[r2SCAN with half a core hole] low-density a-InGaZnO4 model with ρ = 5.24 g·cm⁻³, mean spectrum of 8 random O atoms, defect-free, melt-quenched sample 7, broadened by 1 eV, energy scale aligned to the experimental peak of ZnO (remark: not checked against measurements; a learned potential made the glass): peak cross-section of the O K-edge absorption (the only peak) = 1.07 Mb